Simulation summary

Q: What does PBEsol0 give for LiRhTe2 [R-3m]?
A: The atomic volume is 22 Å³ per atom.

Q: What does DFT (PBEsol) give for Zn₃Al₃V₂ [C222]?
A: The formation energy per atom is -0.1 eV per atom.